Simulation summary

When a neutral Mo vacancy in a sheet of WMoS4 (36-atom cell) is calculated with GGA-PBE, the electron affinity χ is 5.44 eV.

We ran HSE on a (1 1 0)-oriented half-Heusler PdScSb surface (6.7 Å thick film) (remark: doubtful: the step to a band edge, which was taken from another method's bands, may not hold here) and found that its work function Φ is 3.95 eV.

When KNaTaNbO6 [Pmmm] is calculated with GGA-PBEsol, the Debye temperature derived from elastic moduli is 640.3 K.

When an atomically thin sheet of orthorhombic SnO [Pmn21, orthorhombic] (2 monolayers) is calculated with rVV10, the VBM depth below vacuum is 5.31 eV. As measured, SnO (P4/nmm) has an ionisation energy of 4.65 eV (film, p-type, measured in air, photoelectron spectroscopy in air).